{"formula": "RbTi10O2N9", "sg": "R-3m", "xc": "r2SCAN meta-GGA", "enthalpy of formation [eV per atom]": -2.05}
{"formula": "orthorhombic Cs₂K₂Sr₂Ti₃Ta₂O₁₄F₂", "sg": "#42", "xc": "r²SCAN+rVV10", "enthalpy of formation [eV per atom]": -3.21}
{"formula": "monoclinic CaLu₄ZrN₆", "sg": "#12", "xc": "r2SCAN meta-GGA", "enthalpy of formation [eV per atom]": -1.94}
{"formula": "monoclinic Cr₂Te₄O₁₁", "sg": "#4", "xc": "r2SCAN meta-GGA", "enthalpy of formation [eV per atom]": -1.47}
{"formula": "TiMnCo", "sg": "Cmcm", "xc": "r2SCAN meta-GGA", "enthalpy of formation [eV per atom]": -0.26}
{"formula": "Sc3AlO6", "sg": "R-3", "xc": "r2SCAN meta-GGA", "enthalpy of formation [eV per atom]": -3.72}
{"formula": "merenskyite (palladium ditelluride)", "expt.": "formation enthalpy -75.75 kJ/mol (298.15 K, solution calorimetry)", "xc": "r2SCAN meta-GGA", "enthalpy of formation [eV per atom]": -0.33}
{"formula": "triclinic Ca₈La₈CuFe₈Ta₇O₄₈", "sg": "#1", "xc": "r²SCAN+U", "enthalpy of formation [eV per atom]": -3.07}
{"formula": "rhombohedral Tl₃SbS₃", "sg": "#160", "xc": "r²SCAN+rVV10", "enthalpy of formation [eV per atom]": -0.37}
{"formula": "rhombohedral Sr₃Mg₂As₂Te₂", "sg": "#166", "xc": "r²SCAN+rVV10", "enthalpy of formation [eV per atom]": -1.53}
{"formula": "orthorhombic LiIr₃Ge₂", "sg": "#62", "xc": "r2SCAN meta-GGA", "enthalpy of formation [eV per atom]": -0.28}
{"formula": "triclinic CaCeY₇Mn₇O₂₄", "sg": "#1", "xc": "r²SCANh", "enthalpy of formation [eV per atom]": -3.07}
{"formula": "triclinic La₃MnW₅ReO₂₄", "sg": "#1", "xc": "HSEsol", "enthalpy of formation [eV per atom]": -2.48}
{"formula": "tetragonal Hg₅Ga₂Se₈", "sg": "#119", "xc": "HSE06 hybrid DFT", "enthalpy of formation [eV per atom]": -0.45}
{"formula": "CeHf2N4", "sg": "Cmcm", "xc": "r2SCAN meta-GGA", "enthalpy of formation [eV per atom]": -1.82}
{"formula": "tetragonal TiAg₃", "sg": "#139", "case": "spin-paired calculation", "xc": "r2SCAN meta-GGA", "enthalpy of formation [eV per atom]": 0.13}